Computed values

* In1 Nd4 S9 Sb1 in P43212: r²SCAN energy of formation -1.79 eV/atom
* Hg3 Se4 Tl2 in C2/c: PBE+D3 energy of formation -0.25 eV/atom